Fe₄CoAl₅ intermetallic (space group P4/mmm, tetragonal), (105) surface plane, slab: large; learned potential, on a structure that it relaxed and DFT didn't; COOH adsorption energy from a machine learning potential (structure relaxed with that potential, not DFT): -0.97 eV; HCOO adsorption energy from a machine learning potential (structure relaxed with that potential, not DFT): -1.62 eV; MLIP adsorption energy difference (COOH minus HCOO) on an MLIP-relaxed structure without DFT relaxation: 0.65 eV
Ni₂FeO₄ (nickel iron oxide) (space group Fd3̄m, cubic), (100) surface plane; learned potential, on a structure that it relaxed and DFT didn't; COOH adsorption energy from a machine learning potential (structure relaxed with that potential, not DFT): -2.07 eV; HCOO adsorption energy from a machine learning potential (structure relaxed with that potential, not DFT): -0.87 eV; MLIP adsorption energy difference (COOH minus HCOO) on an MLIP-relaxed structure without DFT relaxation: -1.2 eV